Computed values

the (22$\bar{1}$)/(001) asymmetric tilt interface between two fcc Ag grains in the Σ3 misorientation about [1$\bar{1}$0] was studied in r²SCAN, where its minimum Ag-Ag internuclear distance equals 2.78 Å.